Calculated properties

## SrPt2In2 [P21/m]
SevenNet-l3i5 (machine-learned potential) results
bulk modulus B: 72 GPa

## Pd4AuZn5 [P4/mmm, No. 123]
PET-OMat-S (machine-learned potential) results
bulk modulus B: 131 GPa

## Ba5ZnIn2 [Pbam, No. 55]
DFT (PBEsol) results
bulk modulus B: 19 GPa

## Ti3VC2N2 [Cm, No. 8]
DFT (PBEsol) results
bulk modulus B: 294 GPa

## TiNbSi4 [C2/m, No. 12]
PET-OMAD-S (machine-learned potential) results
bulk modulus B: 144 GPa

## Nb2PtAl3 [P63/mmc]
DFT (PBEsol) results
bulk modulus B: 179 GPa

## Ti3VN4 [Pm-3m, No. 221]
r2SCAN meta-GGA results
remark: doubtful: the cells may be in different spin or electronic states, so their differences needn't come from the stated change
bulk modulus B: 283 GPa

## Pd3Al [Pm-3m, No. 221]
MACE-MPA-0 (machine-learned potential) results
bulk modulus B: 148 GPa

## Pu2TaRh9 [P-3m1, No. 164]
r2SCAN meta-GGA results
bulk modulus B: 238 GPa

## ScBi3Se6 [P21/m, No. 11]
DFT (PBEsol) results
bulk modulus B: 41 GPa

## HfTl2Ga [Fmmm]
r2SCAN meta-GGA results
bulk modulus B: 81 GPa

## Nb3V5 [Cmmm, No. 65]
PET-OMat-S (machine-learned potential) results
bulk modulus B: 170 GPa

## YScTa2Ir4Sb3P [Pm]
PET-OMAD-S (machine-learned potential) results
bulk modulus B: 144 GPa

## Sc2Pd3Sn2 [R3m]
PET-OMat-S (machine-learned potential) results
bulk modulus B: 102 GPa

## Ti2N2S [Cmc21, No. 36]
DFT (PBEsol) results
bulk modulus B: 36 GPa

## Hg2Zn3S3Te2 [Cm, No. 8]
Stillinger-Weber (force field) results
bulk modulus B: 74 GPa